Computed values

r2SCAN+rVV10 gives a short-circuited W(110)/Hf$_{0.5}$Zr$_{0.5}$O$_{2}$(001)/W(110) capacitor with a polar Pca2_1 film (MFM stack with abrupt interfaces, single-domain ordered-alloy FE of 8 cation layers, BCC tungsten strained to the FE lattice, P counted from nonpolar cubic fluorite) (remark: not checked against measurements) an internal electric field along the film normal (positive along the polarization) of 1.5 MV/cm. LDA on r2SCAN+rVV10 geometries gives a short-circuited Ru(0001)/Hf$_{0.5}$Zr$_{0.5}$O$_{2}$(111)/Ru(0001) capacitor with a polar Pca2_1 film (6 cation planes thick, ordered alloy, hcp Ru strained to fit the film, abrupt single-domain model, polarization counted from cubic fluorite, with Ta in place of all the outermost cations and 1/2 O added for each outermost cation at its top interface, polarized toward the top interface) (remark: not checked against measurements; the film became distorted at an interface) an internal electric field along the film normal (positive along the polarization) of -2.2 MV/cm. r2SCAN+rVV10 predicts that the short-circuited Pt/PbTiO$_{3}$/Pt heterostructure (tetragonal P4mm film, all layers (001)-oriented) (17 cation planes thick, ending in PbO, fcc Pt strained to fit the film, single domain, with Ba in place of all the outermost cations at its top interface, polarized toward the top interface) (remark: not checked against measurements; carriers spilled into the film in r2SCAN+rVV10, so barriers and fields reflect a pinned band edge, not the interface) has an internal electric field along the film normal (positive along the polarization) of -3.8 MV/cm.